DFT results

(Gd0.375La0.625)2Sn2O7 (Fd-3m), disordered solid solution; DFT (r2SCAN); mean absolute spin magnetic moment within Gd atomic spheres 6.84 μ_B
Mn0.25Ti0.75B (Pnma), disordered solid solution; DFT (r2SCAN); mean absolute spin magnetic moment within Ti atomic spheres 0.16 μ_B; mean absolute spin magnetic moment within Mn atomic spheres 2.41 μ_B